Calculated properties

Within PBEsol, Sc$_{4}$CBi$_{2}$ (space group I4/mmm) (remark: doubtful: it relaxed to a cell whose proportions differ from the given one's by over 8%) is found to have a density of states within about 0.4 eV of the Fermi level of 0.732 states/eV per atom.